rev-vdW-DF2 run on ordered W₀.₂₅Mo₀.₇₅Te₂ (Pmm2), (010) in-plane biaxial strain of +0.8% finished: longest distance from Te to its first shell of neighbours = 2.741 Å, strain normal to the (010) plane = -0.415 %
PET-OMat-S (machine-learned potential) run on W3MoO12 (P4mm), +0.8% biaxial strain in the (001) plane finished: energy relative to the unstrained cell = 2.537 meV/atom, mean in-plane stress, positive in tension = 3.584 GPa
LDA run on LaLiOS (P4/nmm) finished: volume = 16.5 Å³/atom
PET-MAD-S 1.6 (machine-learned potential) run on Zn₂Ag₃In₃ (P6̄m2) finished: energy of formation = 0.03 eV/atom